At the r²SCAN level, Ag₇Ga₆Te₁₃ (space group C2) shows a DOS at EF of 0.24 per eV per atom.
According to r²SCAN, TiInB (space group P6̄m2) has a DOS at EF of 0.37 per eV per atom.
According to r²SCAN, Y₁₇Zr₂N₂₁ (space group P4/mmm) has a DOS at EF of 0.14 per eV per atom.
According to r2SCAN+rVV10, TaNi₅PoSe (space group Cmmm) has a DOS at EF of 0.47 per eV per atom.
According to r²SCAN, Ti₉Ru₁₅Ge₈ (space group Amm2) has a DOS at EF of 0.172 per eV per atom.
At the r²SCAN level, Cu₃SCl₂ (space group Imm2) shows a DOS at EF of 0.593 per eV per atom.
At the r²SCAN level, La₂Ir (space group P4₂/mnm) shows a DOS at EF of 0.764 per eV per atom.
At the r²SCAN level, Pd₂PtCu₄ (space group R3̄m) shows a DOS at EF of 0.448 per eV per atom.